With SevenNet-0 (machine-learned potential), we obtain for La2RuAlO6 in R-3 a K0 of 175 GPa.

With DFT (PBEsol), we obtain for the (11-20) surface of Y2CuAl3 in P3m1 (4.4 Å film) a surface energy σ of 1.45 J/m2.

With SG4, we obtain for Sn2Mg in P-62m a density of electronic states g(E) within roughly 0.4 eV on either side of the Fermi level of 0.526 states/eV per atom.

With DFT (LDA), we obtain for the (110) surface of rock-salt SnAs in Fm-3m (4.0 Å film) a calculated band gap of 0.00 eV.

With r²SCAN+SOC, we obtain for the (100) surface of Ta2InSe2S2 in Imm2 (6.8 Å film) an ionization potential (IP) of 4.46 eV.

With DFT (r2SCAN), we obtain for Cu_{Ir} in PtIrMo6 in Pm-3 (substituted fraction x = 1/4) an a-axis lattice constant of 4.974 angstrom, a mean distance between the dopant and its 12 nearest neighbours of 2.734 angstrom and a relative change in mean atomic volume of -0.588 %.

Calculations on a Sn2Cu4Sr(101) slab in I4/mcm (thickness t = 5.6 Å) with DFT (r2SCAN) yield a surface energy σ of 0.93 J/m2.

Calculations on Cu_{Ni} (site 2 of 2) in Ni6CoTi in P4/mmm (substituted fraction x = 1/24) with vdW-DF-C09 (remark: doubtful: it includes the strain energy of another functional's geometry) yield a substitution energy E_sub of 0.37 eV.

With DFT (r2SCAN), we obtain for a CuFrAs(110) slab in C2/m (thickness t = 11.9 Å) an electron affinity χ of 3.71 eV.

Calculations on a (110) film of AuPt2Hf (roughly 12 Å in thickness, outermost Au sites occupied by Cu) with mBEEF yield a density of electronic states g(E) within roughly 0.2 eV on either side of the Fermi level of 0.357 states/eV per atom.

Calculations on the (001) surface of FeZn2 in I41/amd (21.8 Å film) with DFT (r2SCAN) yield a density of electronic states g(E) within roughly 0.2 eV on either side of the Fermi level of 0.422 states/eV per atom, a degree of spin polarisation around EF of -28.15 % and a max. atomic spin moment ms of 2.938 μ_B.

With DFT (r2SCAN), we obtain for an In6Cu3Co(11-20) slab in P3m1 (thickness t = 6.7 Å) a density of electronic states g(E) within roughly 0.2 eV on either side of the Fermi level of 0.528 states/eV per atom.

Calculations on PdBaP in P6_3/mmc with DFT (r2SCAN) yield an a-axis lattice constant of 4.211 angstrom, a lattice constant c of 9.537 angstrom, a crystal density of 6.229 g/cm3, a ⟨dNN⟩ of 2.756 angstrom and a minimum atomic pair distance r_min of 2.431 angstrom.

Calculations on an InAsF6(11-20) slab in R-3 (thickness t = 3.8 Å) with DFT (r2SCAN) yield a ⟨dNN⟩ of 1.868 angstrom, a film thickness measured between the outermost atomic centers of 2.443 angstrom and a minimum atomic pair distance r_min of 1.737 angstrom.

Calculations on Sn3AlAu2Ag10 in P4mm (pair in the middle configuration) with DFT (r2SCAN) (remark: doubtful) yield a density of electronic states g(E) within roughly 0.4 eV on either side of the Fermi level of 0.268 states/eV per atom.

With r²SCAN+rVV10, we obtain for a neutral P-on-S antisite in Cs2Al2P2S in C2/m (35-atom cell) a net magnetic moment of the simulation cell (spin only) of 1 μ_B and a max. atomic spin moment ms of 0.439 μ_B.